First-principles data

At the r²SCAN level, F at an interstitial site in Ni-Al compound Ni₂Al₃ [P3̄m1, no. 164] (lowest-energy site, F coordinated by 2 Al, host Ni atoms relaxed off their lattice sites) shows a lowest of the three local vibrational mode energies of F (host atoms fixed) of 13 meV, an energy quantum of the second-highest of the three localised fluorine vibrations with the host held fixed of 42 meV and a highest vibrational mode energy ħω of F (host atoms fixed) of 57 meV.
At the r²SCAN level, the V_Ti–F complex in titanium tantalum nitride TiTaN₂ [I4₁/amd, no. 141] (F with 6 N + 2 Ta + 1 Ti neighbours) (remark: the real crystal is probably full of vacancies, unlike this ideal one) shows a lowest of the three local vibrational mode energies of F (host atoms fixed) of 34 meV, an energy quantum of the second-highest of the three localised fluorine vibrations with the host held fixed of 58 meV and a highest vibrational mode energy ħω of F (host atoms fixed) of 60 meV.
According to r²SCAN, interstitial F (Fᵢ) diffusion in Au (gold) [Fm3̄m, no. 225] (F in 7-fold Au coordination at the rate-determining saddle point for three-dimensional diffusion) has a lower F vibrational frequency ħω normal to the jump path in a rigid host lattice of 38 meV and a vibrational quantum of F for the higher of two modes orthogonal to the reaction coordinate (rigid host) of 38 meV.